DFT results

triclinic C16H18N4O4 (P-1, No. 2) by r²SCAN+rVV10 → avg. Bader vol. (C) 8.9 Å3, avg. Bader vol. (H) 5.7 Å3, avg. Bader vol. (O) 17.7 Å3, avg. Bader vol. (N) 13.6 Å3
monoclinic sodium magnesium oxide Na2MgO2 (P2_1/c, No. 14) by r²SCAN → avg. Bader vol. (Na) 9.1 Å3, avg. Bader vol. (Mg) 5.1 Å3, avg. Bader vol. (O) 21.2 Å3
C10H13Cl2NO4 (P-1) by r²SCAN+rVV10 → avg. Bader vol. (C) 8.3 Å3, avg. Bader vol. (H) 5.4 Å3, avg. Bader vol. (O) 16.3 Å3, avg. Bader vol. (N) 10.2 Å3, avg. Bader vol. (Cl) 28.4 Å3
BaPd3P2 (C2/m) by r²SCAN → avg. Bader vol. (Ba) 24.2 Å3, avg. Bader vol. (Pd) 17.1 Å3, avg. Bader vol. (P) 17.6 Å3
Zr2RuRh (P4/mmm) by r²SCAN → avg. Bader vol. (Zr) 13.3 Å3, avg. Bader vol. (Ru) 21.8 Å3, avg. Bader vol. (Rh) 21.5 Å3
tetragonal Sr-Pd-Bi compound SrPdBi2 (P4/nmm, No. 129) by r²SCAN+rVV10 → avg. Bader vol. (Sr) 19.6 Å3, avg. Bader vol. (Pd) 22.0 Å3, avg. Bader vol. (Bi) 35.5 Å3
rhombohedral cesium magnesium nickel bromide Cs2MgNiBr6 (R-3m, No. 166) by r²SCAN+U+rVV10 → avg. Bader vol. (Cs) 36.4 Å3, avg. Bader vol. (Mg) 5.9 Å3, avg. Bader vol. (Ni) 11.3 Å3, avg. Bader vol. (Br) 35.2 Å3
Sc6CoCu5 (Immm) by r²SCAN → avg. Bader vol. (Sc) 11.5 Å3, avg. Bader vol. (Co) 22.1 Å3, avg. Bader vol. (Cu) 22.0 Å3
tetragonal lanthanum titanium palladium arsenide La2TiPd3As4 (P-4m2, No. 115) by r²SCAN → avg. Bader vol. (La) 22.2 Å3, avg. Bader vol. (Ti) 12.7 Å3, avg. Bader vol. (Pd) 19.5 Å3, avg. Bader vol. (As) 21.3 Å3
Y4CAsSe2 (P2/m) by r²SCAN → avg. Bader vol. (Y) 15.3 Å3, avg. Bader vol. (C) 23.3 Å3, avg. Bader vol. (As) 31.1 Å3, avg. Bader vol. (Se) 31.7 Å3
tetragonal Bi2ClInO4 (P4/mmm, No. 123) by r²SCAN → avg. Bader vol. (Bi) 19.8 Å3, avg. Bader vol. (In) 11.7 Å3, avg. Bader vol. (O) 12.6 Å3, avg. Bader vol. (Cl) 27.9 Å3
tetragonal Sc-Rh-Zn compound ScRh5Zn4 (P4/mmm, No. 123) by r²SCAN → avg. Bader vol. (Sc) 9.4 Å3, avg. Bader vol. (Rh) 17.3 Å3, avg. Bader vol. (Zn) 10.8 Å3
orthorhombic Ag5BS4 (Pmmn, No. 59) by r²SCAN → avg. Bader vol. (Ag) 19.1 Å3, avg. Bader vol. (B) 3.8 Å3, avg. Bader vol. (S) 21.4 Å3
tetragonal copper titanium niobium sulfide Cu6TiNbS8 (P-4m2, No. 115) by r²SCAN → avg. Bader vol. (Cu) 14.2 Å3, avg. Bader vol. (Ti) 9.1 Å3, avg. Bader vol. (Nb) 12.7 Å3, avg. Bader vol. (S) 27.7 Å3
rhombohedral cesium tin chloride Cs4SnCl6 (R-3c, No. 167) by r²SCAN+rVV10 → avg. Bader vol. (Cs) 38.1 Å3, avg. Bader vol. (Sn) 21.7 Å3, avg. Bader vol. (Cl) 35.2 Å3
Na3Y2US6 (C2/m) by r²SCAN → avg. Bader vol. (Na) 9.4 Å3, avg. Bader vol. (Y) 14.5 Å3, avg. Bader vol. (U) 21.1 Å3, avg. Bader vol. (S) 33.3 Å3